Computed values

Calculations on the (11-20) facet of TaSi3C4 [#156] (thickness t = 7.9 Å) with GGA-PBEsol yield a density of electronic states g(E) within roughly 0.2 eV on either side of the Fermi level of 0.175 states/eV per atom.

Calculations on the (0001) surface of Hg3Li [P63/mmc] (12.0 Å film) with GGA-PBE (remark: doubtful) yield a density of electronic states g(E) within roughly 0.2 eV on either side of the Fermi level of 0.426 states/eV per atom.

With rev-vdW-DF2, we obtain for a two-dimensional (2D) nanosheet of WAsBr [#6] (2-layer stack) a density of electronic states g(E) within roughly 0.2 eV on either side of the Fermi level of 0.455 states/eV per atom.

With LDA, we obtain for TiGeSi [Imm2] a density of electronic states g(E) within roughly 0.2 eV on either side of the Fermi level of 0.536 states/eV per atom and a mean carrier speed at the Fermi energy of 5.543 10⁵ m/s.

Calculations on the (101) facet of C16 Al2Cu (thickness t = 7.5 Å) with GGA-PBE yield a density of electronic states g(E) within roughly 0.2 eV on either side of the Fermi level of 0.360 states/eV per atom.

Calculations on dhcp Co [P63/mmc] with GGA-PBE yield a density of electronic states g(E) within roughly 0.2 eV on either side of the Fermi level of 0.900 states/eV per atom, a mean carrier speed at the Fermi energy of 3.256 10⁵ m/s, a spin polarization around the Fermi energy of -66.14 % and a maximum spin magnetic moment on a single atom of 1.630 μ_B. In the lab, Co (phase not stated) shows an ordered moment of 1.71 μB (for Co, spin moment, 3d plus 4s, neutron diffraction).

Calculations on the (001) facet of MoAlB MAB phase (thickness t = 4.6 Å) with GGA-PBEsol yield a density of electronic states g(E) within roughly 0.2 eV on either side of the Fermi level of 0.672 states/eV per atom.

Calculations on the (110) surface of CeS [Fm-3m] (4.0 Å film) with r²SCAN (remark: doubtful) yield a density of electronic states g(E) within roughly 0.2 eV on either side of the Fermi level of 4.010 states/eV per atom.

With r²SCAN, we obtain for the (001) surface of Co2CuAl [C2/c] (4.1 Å film) a density of electronic states g(E) within roughly 0.2 eV on either side of the Fermi level of 0.583 states/eV per atom, a spin polarization around the Fermi energy of -50.23 % and a maximum spin magnetic moment on a single atom of 1.882 μ_B.

With LDA, we obtain for the (100) surface of LiMnAs [P4/nmm] (5.7 Å film) (remark: not the ground state) a density of electronic states g(E) within roughly 0.2 eV on either side of the Fermi level of 0.573 states/eV per atom, a spin polarization around the Fermi energy of -31.22 % and a maximum spin magnetic moment on a single atom of 2.725 μ_B.

With GGA-PBEsol, we obtain for a thin (100)-oriented layer of Ti2WSi6 (~8 Å thick ({001} of the parent tetragonal lattice)) a density of electronic states g(E) within roughly 0.2 eV on either side of the Fermi level of 0.469 states/eV per atom.

Calculations on Fe2GeSi [#4] with GGA-PBE yield a density of electronic states g(E) within roughly 0.2 eV on either side of the Fermi level of 0.839 states/eV per atom, a spin polarization around the Fermi energy of -66.97 % and a maximum spin magnetic moment on a single atom of 1.099 μ_B.

Calculations on hcp Au [P63/mmc] with GGA-PBE yield a density of electronic states g(E) within roughly 0.2 eV on either side of the Fermi level of 0.299 states/eV per atom and a mean carrier speed at the Fermi energy of 12.96 10⁵ m/s.

Calculations on the (001) facet of Hf2TaC3 [#139] (thickness t = 20.4 Å) with GGA-PBE yield a density of electronic states g(E) within roughly 0.2 eV on either side of the Fermi level of 0.193 states/eV per atom.

With GGA-PBEsol, we obtain for PtNiGeSi [#99] a density of electronic states g(E) within roughly 0.2 eV on either side of the Fermi level of 0.271 states/eV per atom, a mean carrier speed at the Fermi energy of 5.974 10⁵ m/s, a shear modulus (VRH average) of 58.73 GPa, a Young's modulus E in the Hill approximation of 158.6 GPa, a single-crystal elastic constant C11 of 201.2 GPa and a single-crystal elastic constant C12 of 170.5 GPa.

Calculations on the (11-20) surface of PtSeTe [P-3m1] (7.8 Å film) with optB86b-vdW yield a density of electronic states g(E) within roughly 0.2 eV on either side of the Fermi level of 0.594 states/eV per atom.

With GGA-PBEsol, we obtain for the (010) facet of Hf2W2N5 [#12] (thickness t = 4.3 Å) a density of electronic states g(E) within roughly 0.2 eV on either side of the Fermi level of 0.368 states/eV per atom.

Calculations on the (001) facet of CoCu2 [#139] (thickness t = 22.0 Å) with GGA-PBE yield a density of electronic states g(E) within roughly 0.2 eV on either side of the Fermi level of 0.829 states/eV per atom, a spin polarization around the Fermi energy of -61.20 % and a maximum spin magnetic moment on a single atom of 1.608 μ_B.

Calculations on TiB [#62] with GGA-PBEsol yield a density of electronic states g(E) within roughly 0.2 eV on either side of the Fermi level of 0.497 states/eV per atom.

With GGA-PBEsol, we obtain for BaSi2 [P6/mmm] a density of electronic states g(E) within roughly 0.2 eV on either side of the Fermi level of 0.580 states/eV per atom.

Calculations on a thin (110)-oriented layer of In (roughly 15 Å in thickness, outermost In sites occupied by Al) with GGA-PBE (remark: doubtful) yield a density of electronic states g(E) within roughly 0.2 eV on either side of the Fermi level of 0.476 states/eV per atom.

Calculations on a thin (101)-oriented layer of WSi2 (roughly 9 Å in thickness, outermost Si sites occupied by As) with GGA-PBEsol yield a density of electronic states g(E) within roughly 0.2 eV on either side of the Fermi level of 0.273 states/eV per atom.

With GGA-PBE, we obtain for a sheet of CdFeCl4 [C2/m] (1 layer) a density of electronic states g(E) within roughly 0.2 eV on either side of the Fermi level of 0.639 states/eV per atom, a spin polarization around the Fermi energy of -100 % and a maximum spin magnetic moment on a single atom of 3.419 μ_B.

With GGA-PBE, we obtain for the (001) surface of CrSi [P213] (11.4 Å film) (remark: doubtful) a density of electronic states g(E) within roughly 0.2 eV on either side of the Fermi level of 1.021 states/eV per atom.